Calculated properties

- Al₂S₂Se in P-3m1: DFT-LDA (remark: doubtful: the gap is so narrow that the bands may be inverted) m_h* (harmonic average over directions) 0.566 m0
- PbSnZnS3 in I4mm: DFT (PBEsol) formation energy -0.47 eV atom⁻¹
- Pd-Pt-Ni compound PdPt₂Ni in Pmmm, -3.6% uniaxial strain along [010]: DFT (PBE) cell parameter a 2.773 angstrom, lattice constant b 3.670 angstrom, c-axis lattice parameter 5.659 angstrom, ρ_calc 16.01 g/cm^3, mean nearest-neighbor separation 2.681 angstrom, shortest bond length from Pd to its first coordination sphere 2.742 angstrom
- Mg₃V₂O₈ (magnesium vanadium oxide) in Cmce: PBE+U maximum site-projected spin moment 0.000 Bohr magnetons
- CdCoSe₂ (cadmium cobalt selenide) in Cm: DFT-LDA net spin moment 0.00 μB per atom
- BaSrTi₂O₆ (barium strontium titanium oxide) in P4/mmm, +2.4% biaxial strain in the (110) plane: DFT (PBEsol) cell parameter a 5.602 angstrom, c-axis lattice parameter 4.031 angstrom, ρ_calc 5.474 g/cm^3, mean nearest-neighbor separation 2.139 angstrom, shortest bond length from Ba to its first coordination sphere 2.801 angstrom, longest Ba bond length in the first coordination shell 2.846 angstrom
- PdNi3Si4 in Pm: DFT-LDA volume per atom 12.2 Å^3/atom
- GeOS in P4/nmm: LDA+U average DOS within approximately ±0.2 eV of the Fermi level 0.512 states/eV per atom
- W-Ir-Ni compound W₂IrNi in Pmmm: DFT (PBE) formation energy -0.11 eV atom⁻¹
- K₂TaVO₆ (potassium tantalum vanadium oxide) in Amm2, -2.25% biaxial strain in the (001) plane: HSE06 hybrid DFT calculated band-gap energy 3.46 eV
- Pt₅InAs (platinum indium arsenide) in P4/mmm, +3% biaxial strain in the (100) plane, other dimensions held: DFT (PBE) mean nearest-neighbor separation 2.686 angstrom, shortest bond length from As to its first coordination sphere 2.578 angstrom, longest As bond length in the first coordination shell 2.622 angstrom
- ZrHfCaBaO₆ in I-4, +0.5% biaxial strain in the (100) plane: DFT (PBEsol) calculated min. direct gap 3.845 eV